r2SCAN gives Be4SeO7 (R3) a ΔHf of -1.30 eV per atom. AM05 predicts that Pb4SnSe4Te (R-3m) (remark: doubtful: it includes the strain energy of another functional's geometry) has a ΔHf of -0.54 eV per atom. LDA predicts that Li4Al3GaSe8 (I-4m2) (remark: doubtful: it includes the strain energy of another functional's geometry) has a ΔHf of -1.01 eV per atom. PBEsol gives LaPrSc2Pt4Ge4 (C2/m) a ΔHf of -1.11 eV per atom. HSE06 predicts that In3AlP2Sb2 (Amm2) has a ΔHf of -0.27 eV per atom. SevenNet-0 (machine-learned potential) predicts that Zr4N3O (Cmmm) has a ΔHf of -1.85 eV per atom. BEEF-vdW predicts that Nb12Ga6B5C (P-31m) has a ΔHf of -0.51 eV per atom. MS1 gives PdGa3 (Cmcm) (remark: doubtful: it includes the strain energy of another functional's geometry) a ΔHf of -0.39 eV per atom.